Computed values

Within r2SCAN, FePd₃(001) in I4/mmm, tetragonal (top layer FePd, then 2 Pd) is found to have a work function of 4.60 eV.

The (001) surface of YGa6 in P4/nbm (ending in half a plane of Y over Ga) was studied in r2SCAN, where its work function equals 3.31 eV.

ErAl₂Ge₂(101̄0) in P3̄m1, trigonal (top layer Er, then AlGe) was studied in r2SCAN, where its work function equals 2.85 eV.

Within r2SCAN, Co₂Ga₃(101̄0) in P3̄m1, trigonal (top layer CoGa, then CoGa) is found to have a work function of 4.46 eV.

Within r2SCAN, the (001) surface of YPtZn in Pnma (ending in Y over Pt) is found to have a work function of 2.98 eV.

Within r2SCAN, the (110) surface of Tb5Tl3 in I4/mcm (ending in 2 Tb over Tl) is found to have a work function of 3.19 eV.

Within r2SCAN, the (100) surface of CmPt2 in Fd-3m (ending in 2 Pt over Cm) is found to have a work function of 4.39 eV.

Within r2SCAN, Cu₃Cr₈SnS₁₆(101̄1) in R3m, rhombohedral (top layer S (out of 3 S), then Cr and 2 S) is found to have a work function of 5.54 eV.